DFT results

r2SCAN meta-GGA gives a Zn atom (bonded to 5 O; 3.86 Å from the defect) at an O vacancy (charge 0; the missing O was bonded to 1 In and 2 Ga; nearest metals Ga at 1.9 Å, In at 2.2 Å, Ga at 3.0 Å, In at 3.0 Å and Zn at 3.5 Å) in amorphous InGaZnO4 (remark: not checked against measurements; a learned potential made the glass; includes a lasting rearrangement of the glass; with the core hole its sign may differ) an initial-state Zn 1s binding-energy shift (relative to its element's mean in the defect-free film) of 0.08 eV and an initial-state Zn 1s binding-energy shift (relative to the same atom without the defect) of 0.11 eV.